DFT results

Fe2PdCo3 (P3m1) was studied in PBE, where its magnetic moment equals 1.78 μB/atom.

manganese distannide (I4/mcm) (ε = +1% along [100], all other strain components zero) was studied in PBE, where its magnetic moment equals 0.74 μB/atom.